* carbon in No. 227, magnesium–oxygen complex (Mg_C–O_C), charge 0, C1 but nearly Cs symmetry: r²SCAN (remark: the ground state's spin is unsure) ⟨d(O–C)⟩ over 2 C neighbors of the defect O 1.425 Å, total spin magnetic moment 2 Bohr magnetons